Crystal & System & Functional & Remark & Trap level Et − Ev (4+/3+) [eV] & Trap depth Ec − Et (4+/3+) [eV] & Trap level Et − Ev (3+/2+) [eV] & Trap depth Ec − Et (3+/2+) [eV] & Trap level Et − Ev (2+/+) [eV] & Trap depth Ec − Et (2+/+) [eV] \\
\hline
hafnium-oxygen glass (33.3 at.% Hf and 66.7 at.% O) & Ti_{i}, mean value for the sites sampled & HSE06 & this method failed its lab check; a learned potential made the glass & 2.80 & 2.86 & 3.89 & 1.77 & 4.46 & 1.20 \\